DFT results

[PBEsol+DMFT] Hf2S10VZr2 (space group P3m1), Br_S defect (site 2 of 10), 1-in-30 replacement: largest paramagnetic-state d-shell local moment at long times = 1.360 Bohr magnetons, highest instantaneous on-site magnetic moment of the d electrons = 2.102 Bohr magnetons
[r2SCAN] CaMgYZn(110) (space group F-43m), thickness t = 7.8 Å: electronic density of states near the Fermi level (within about 0.2 eV) = 1.036 states/eV per atom
[rVV10] Hf4PtS10 (space group C2/m): ΔHf = -1.4 eV atom⁻¹
[PBEsol+DMFT] Mn2GeI6 (space group P-31m), neutral Mn-on-I antisite, 27-atom cell (remark: not the ground state): largest paramagnetic-state d-shell local moment at long times = 4.865 Bohr magnetons, highest instantaneous on-site magnetic moment of the d electrons = 4.878 Bohr magnetons
[optB88-vdW] Bi2FeSc3Zr3 (space group P-62m), V_Sc^{×} defect, 27-site supercell, all Δμ = 0 relative to the elemental phases (remark: doubtful: it includes the strain energy of another functional's geometry): energy of formation = 1.5 eV
[HSE06] ordered Ga0.6Al0.4P0.8Sb0.2(010) (space group Cm), thickness t = 7.9 Å: IP = 5.7 eV
[PBEsol] AuHf4N2Sn (space group P-6m2), V_Sn^{×} defect, 32-site supercell, all Δμ = 0 relative to the elemental phases: energy of formation = 2.1 eV
[HSEsol] Bi2Se3(100) (space group P2_1/m), thickness t = 14.4 Å: calculated smallest direct gap = 1.656 eV [experimental value: bulk Bi2Se3 (tetradymite, R-3m): band gap 0.27 eV (298 K)]
[PET-OMat-S+D3(BJ) (machine-learned potential)] Ga7Te10 (space group R32), Al_Ga defect (site 1 of 3), 1-in-14 replacement: substitution energy E_sub = 0.0 eV
[r2SCAN+rVV10] Mg2CdZnO4 (space group Pm), Ga substituting for Cd (site 1 of 2), 1 in 4: calculated largest energy gap near the Fermi level = 1.550 eV, calculated HOMO-LUMO gap = 0.000 eV
[optB88-vdW] Al2PdPt8 (space group C2/m) (remark: doubtful: it includes the strain energy of another functional's geometry): ΔHf = -0.5 eV atom⁻¹
[HSE06] Ba2PtAl (space group R3m), (11-20) surface, 8.9 Å film: work function φ = 2.5 eV
[rev-vdW-DF2] Co3NiTi2 (space group R-3m) (remark: doubtful: the cells may be in different spin or electronic states, so their differences needn't come from the stated change): electronic density of states near the Fermi level (within about 0.4 eV) = 1.418 states/eV per atom
[r2SCAN+SOC] hexagonal close-packed Ti, Al_Ti defect, 1-in-36 replacement: electronic density of states near the Fermi level (within about 0.4 eV) = 1.105 states/eV per atom
[HSE06] PdTe4Y5, (110)-cut slab, ca. 13 Å thick, in the ordered crystal's own setting, outermost Te sites occupied by Se: work function φ = 3.0 eV
[HSE06] Nb8Ir (space group I4/mmm), (100) surface, 4.8 Å film: electronic density of states near the Fermi level (within about 0.2 eV) = 0.748 states/eV per atom